First-principles data

Within DFT (r2SCAN), Rh₇Sn (Fm3̄m, no. 225) is found to have a formation energy of -0.13 eV/atom.

In2BiTe (P-3m1) (no spin) was studied in r²SCAN+rVV10, where its formation energy equals -0.18 eV/atom.

TbV₂Fe₁₀ (Immm, no. 71) was studied in DFT (r2SCAN), where its formation energy equals -0.02 eV/atom.

Rb₂PdF₆ (P6₃mc, no. 186) was studied in r²SCAN+rVV10, where its formation energy equals -2.38 eV/atom.